Calculated properties

- Ag2Cu3InSn2 in #6, +2% (100) biaxial strain, out-of-plane dimension fixed: vdW-DF-cx computed bandgap 0.00 eV
- CsCl-type LiCl: PBE0 computed bandgap 6.53 eV [measured: LiCl (NaCl structure, Fm-3m): band gap = 9.4 eV]
- GaAlSbBi in #156: DFT-HSE06 computed bandgap 0.00 eV
- cubic perovskite PbTiO3, optimized from Pm-3m input geometry: DFT-PBE computed bandgap 1.59 eV